First-principles data

[r2SCAN] amorphous InGaZnO4 (cooled at 270 K/ps), 12 O atoms (those within 4 Å of the defect) at an O vacancy (charge +2; the missing O was bonded to 2 In and 1 Zn; nearest metals Zn at 2.0 Å, In at 2.5 Å, In at 2.6 Å, Zn at 2.8 Å and Zn at 3.0 Å) (remark: not checked against measurements; a learned potential made the glass; includes a lasting rearrangement of the glass; without the cell's charged background, about 0.2 eV higher per unit of positive charge): average initial-state O 1s core-level binding energy shift relative to the same atoms in the defect-free structure = 0.06 eV
[r2SCAN] amorphous phase of In-Ga-Zn-O with 1:2:1 cation stoichiometry, 10 O atoms (those within 4 Å of the defect) at an O vacancy (charge 0; the missing O was bonded to 3 Ga; nearest metals Ga at 1.5 Å, Ga at 1.7 Å, Ga at 2.6 Å, Ga at 3.4 Å and Zn at 3.4 Å) (remark: not checked against measurements; a learned potential made the glass): average initial-state O 1s core-level binding energy shift relative to the same atoms in the defect-free structure = -0.03 eV
[r2SCAN] amorphous Ga-Zn mixed oxide with a molar Ga-to-Zn ratio of 1:2, 10 non-hydroxyl O atoms (those within 4 Å of the defect) at interstitial H (charge +1; as a hydroxyl; nearest metals Ga at 2.4 Å, Zn at 2.4 Å, Zn at 2.4 Å, Zn at 2.7 Å and Zn at 2.9 Å) (remark: not checked against measurements; a learned potential made the glass; includes a lasting rearrangement of the glass; without the cell's charged background, about 0.2 eV higher per unit of positive charge): average initial-state O 1s core-level binding energy shift relative to the same atoms in the defect-free structure = 0.14 eV
[r2SCAN] amorphous phase of In-Ga-Zn-O with 5:1:3 cation stoichiometry, 12 non-hydroxyl O atoms (those within 4 Å of the defect) at interstitial H (charge +1; as a hydroxyl; nearest metals Ga at 2.4 Å, Zn at 2.5 Å, Zn at 2.6 Å, Zn at 3.1 Å and Ga at 3.2 Å) (remark: not checked against measurements; a learned potential made the glass; includes a lasting rearrangement of the glass; without the cell's charged background, about 0.2 eV higher per unit of positive charge): average initial-state O 1s core-level binding energy shift relative to the same atoms in the defect-free structure = -0.01 eV
[r2SCAN] amorphous In-Zn mixed oxide with a molar In-to-Zn ratio of 5:1, 10 O atoms (those within 4 Å of the defect) at interstitial H (charge -1; as H on metal; nearest metals In at 1.9 Å, In at 2.3 Å, Zn at 2.6 Å, Zn at 2.9 Å and In at 3.2 Å) (remark: not checked against measurements; a learned potential made the glass; usually not the lowest form at this charge; without the cell's charged background, about 0.2 eV higher per unit of positive charge): average initial-state O 1s core-level binding energy shift relative to the same atoms in the defect-free structure = -0.05 eV
[r2SCAN] amorphous In-Zn mixed oxide with a molar In-to-Zn ratio of 1:3, 20 non-hydroxyl O atoms (those within 4 Å of the defect) at an O vacancy holding two H (charge +2; as one H on metal and a hydroxyl; the missing O was bonded to 1 In and 3 Zn; nearest metals Zn at 1.9 Å, Zn at 1.9 Å, In at 2.4 Å, Zn at 2.5 Å and Zn at 3.0 Å) (remark: not checked against measurements; a learned potential made the glass; without the cell's charged background, about 0.2 eV higher per unit of positive charge): average initial-state O 1s core-level binding energy shift relative to the same atoms in the defect-free structure = 0.17 eV
[r2SCAN] amorphous Ga-Zn mixed oxide with a molar Ga-to-Zn ratio of 1:1, 11 O atoms (those within 4 Å of the defect) at an O vacancy (charge +2; the missing O was bonded to 1 Ga and 3 Zn; nearest metals Zn at 2.0 Å, Zn at 2.3 Å, Zn at 2.5 Å, Ga at 3.2 Å and Ga at 3.2 Å) (remark: not checked against measurements; a learned potential made the glass; includes a lasting rearrangement of the glass; without the cell's charged background, about 0.2 eV higher per unit of positive charge): average initial-state O 1s core-level binding energy shift relative to the same atoms in the defect-free structure = 0.57 eV
[r2SCAN] amorphous phase of In-Ga-Zn-O with 5:1:6 cation stoichiometry, 12 O atoms (those within 4 Å of the defect) at an O vacancy (charge 0; the missing O was bonded to 1 In and 3 Zn; nearest metals In at 1.5 Å, Zn at 1.5 Å, Zn at 2.4 Å, Zn at 2.9 Å and In at 3.5 Å) (remark: not checked against measurements; a learned potential made the glass; it may ionize in a larger cell): average initial-state O 1s core-level binding energy shift relative to the same atoms in the defect-free structure = 0.09 eV